Calculated properties

r2SCAN meta-GGA run on Ti2IrPd2PtAl2 (space group P-4m2) finished: ε″ (interband, 0.5 eV) = 53, ε″ (interband, 0.75 eV) = 44, ε″ (interband, 1 eV) = 32, ε″ (interband, 1.25 eV) = 22, ε″ (interband, 1.5 eV) = 17, ε″ (interband, 2 eV) = 11
r2SCAN+U+rVV10 run on InMnLiCl4 (space group P21/m, #11) finished: average Bader charge of Li = 0.89 e, average Bader charge of Mn = 1.46 e, average Bader charge of In = 0.81 e, average Bader charge of Cl = -0.79 e
r2SCAN+rVV10 run on UCaNa2Te4 (space group P2/m, #10) finished: volume = 32 A^3/atom
r2SCAN+U run on CrCuTeO6 (space group P42nm, #102) finished: ωp = 0.93 eV, root-mean-square Fermi velocity = 1.26 ×10⁵ m/s, product of resistivity and mean free path = 76.0 ×10⁻¹⁶ Ω m², smallest intraband plasma frequency = 0.31 eV, ħω_p (max) = 1.12 eV, ρλ product along the best axis = 52.9 ×10⁻¹⁶ Ω m²
r2SCAN meta-GGA run on NpLi2NaCl6 (space group R3, #146) finished: μ_0M_s = 0.20 T
r2SCAN meta-GGA run on Sn4Zn3CaSr2 (space group P-4m2, #115) finished: calculated bandgap = 0.0 eV
r2SCAN meta-GGA run on ZnLa3N3 (space group P4/mmm, #123) finished: volume = 18 A^3/atom
r2SCAN meta-GGA run on PtHf2Ge2 (space group C2/m, #12) finished: resistivity × MFP, worst axis = 40.5 ×10⁻¹⁶ Ω m²
r2SCAN meta-GGA run on Sc2NiPd5 (space group Pbam) finished: μ_0M_s = 0.065 T, spin polarization P at the Fermi energy = -54 %
r2SCAN meta-GGA run on Y3GeC (space group Pnma, #62) finished: DOS at the Fermi level = 0.45 per eV per atom
r2SCAN meta-GGA run on PbAu2Ca3 (space group P4/mmm, #123) finished: volume = 25 A^3/atom
r2SCAN meta-GGA run on Pt5AuSi (space group P4/mmm) finished: optical reflectivity R at 450 nm = 55 %, optical reflectivity R at 550 nm = 64 %, optical reflectivity R at 633 nm = 65 %, optical reflectivity R at 650 nm = 65 %